Simulation summary

CsGeSbBr6 (P312)
functional: r²SCAN with spin–orbit coupling
SOC-induced valence-band spin splitting: 43 meV
conduction-electron spin splitting: 9 meV
linear spin-splitting coefficient of the conduction band: 0.21 eV Å

NaInTe (Cmcm)
functional: r²SCAN with spin–orbit coupling
SOC-induced valence-band spin splitting: 0.00 meV
spin-splitting parameter α of the valence band: 0.00 eV Å
conduction-electron spin splitting: 0.00 meV
linear spin-splitting coefficient of the conduction band: 0.00 eV Å

Rb2CdTiS4 (Pmmn)
functional: r²SCAN with spin–orbit coupling
SOC-induced valence-band spin splitting: 0.00 meV
spin-splitting parameter α of the valence band: 0.00 eV Å
conduction-electron spin splitting: 0.00 meV
linear spin-splitting coefficient of the conduction band: 0.00 eV Å

ZrNCl (R-3m)
functional: r²SCAN with spin–orbit coupling
SOC-induced valence-band spin splitting: 0.00 meV
spin-splitting parameter α of the valence band: 0.00 eV Å
conduction-electron spin splitting: 0.00 meV
linear spin-splitting coefficient of the conduction band: 0.00 eV Å

Rb3AcO3 (Imma)
functional: r²SCAN with spin–orbit coupling
SOC-induced valence-band spin splitting: 0.00 meV
spin-splitting parameter α of the valence band: 0.00 eV Å
conduction-electron spin splitting: 0.00 meV
linear spin-splitting coefficient of the conduction band: 0.00 eV Å

Tl2YBiS4 (P2/m)
functional: r²SCAN with spin–orbit coupling
SOC-induced valence-band spin splitting: 0.00 meV
spin-splitting parameter α of the valence band: 0.00 eV Å
conduction-electron spin splitting: 0.00 meV
linear spin-splitting coefficient of the conduction band: 0.00 eV Å

Cs2NiCdH6 (Fm-3m)
functional: r²SCAN with spin–orbit coupling
SOC-induced valence-band spin splitting: 0.00 meV
spin-splitting parameter α of the valence band: 0.00 eV Å
conduction-electron spin splitting: 0.00 meV
linear spin-splitting coefficient of the conduction band: 0.00 eV Å

SnP2H8Br6 (Fm-3m)
functional: r²SCAN with spin–orbit coupling
SOC-induced valence-band spin splitting: 0.00 meV
spin-splitting parameter α of the valence band: 0.00 eV Å
conduction-electron spin splitting: 0.00 meV
linear spin-splitting coefficient of the conduction band: 0.00 eV Å

KLiCdH4 (P6_3)
functional: r²SCAN with spin–orbit coupling
SOC-induced valence-band spin splitting: 41 meV
conduction-electron spin splitting: 5 meV

C10H16N4O8P2 (P-1)
functional: r²SCAN with spin–orbit coupling
SOC-induced valence-band spin splitting: 0.00 meV
spin-splitting parameter α of the valence band: 0.00 eV Å
conduction-electron spin splitting: 0.00 meV
linear spin-splitting coefficient of the conduction band: 0.00 eV Å

C12H16O4 (P-1)
functional: r²SCAN with spin–orbit coupling
SOC-induced valence-band spin splitting: 0.00 meV
spin-splitting parameter α of the valence band: 0.00 eV Å
conduction-electron spin splitting: 0.00 meV
linear spin-splitting coefficient of the conduction band: 0.00 eV Å

C10H6Cd2O10 (C2/c)
functional: r²SCAN with spin–orbit coupling
SOC-induced valence-band spin splitting: 0.00 meV
spin-splitting parameter α of the valence band: 0.00 eV Å
conduction-electron spin splitting: 0.00 meV
linear spin-splitting coefficient of the conduction band: 0.00 eV Å